DFT-PBE run on cubic SnTiBa₂O₆ (Fm-3m) finished: computed E_g (direct) = 3.103 eV
SCAN run on monoclinic SnSi₃CGe₃ (Cm) finished: computed E_g (direct) = 0.394 eV